Calculated properties

CaTi2O5 (space group C2) was studied in DFT-r2SCAN, where its electron effective mass m* equals 1.16 m_0.
magnesium hexafluorostannate (space group Fm-3m) was studied in DFT-PBEsol, where its electron effective mass m* equals 0.61 m_0.